Calculations on RuSi4P4 (space group P1) with r²SCAN yield a depth of absorption at 30.4 nm by TDDFT of 93.0 nm, a depth of absorption at 58.4 nm by TDDFT of 24.8 nm, a reflectance at 30.4 nm by TDDFT of 0.32 %, a reflectance at 58.4 nm by TDDFT of 15.7 % and a depth of absorption at 30.4 nm over that at 58.4 nm of 3.7.

Calculations on lacunar spinel V₄GaS₈ (space group No. 216) with r²SCAN yield a depth of absorption at 30.4 nm by TDDFT of 87.3 nm, a depth of absorption at 58.4 nm by TDDFT of 10.2 nm, a reflectance at 30.4 nm by TDDFT of 0.13 % and a reflectance at 58.4 nm by TDDFT of 23.1 %.

Calculations on Al₃CuGd (space group No. 107) with r²SCAN yield a depth of absorption at 30.4 nm by TDDFT of 29.9 nm, a depth of absorption at 58.4 nm by TDDFT of 47.0 nm, a reflectance at 30.4 nm by TDDFT of 0.50 % and a reflectance at 58.4 nm by TDDFT of 1.15 %.

With r²SCAN, we obtain for Pt₄Ba₃As₄ (space group No. 71) a depth of absorption at 30.4 nm by TDDFT of 22.9 nm, a depth of absorption at 58.4 nm by TDDFT of 7.2 nm, a reflectance at 30.4 nm by TDDFT of 0.67 % and a reflectance at 58.4 nm by TDDFT of 12.0 %.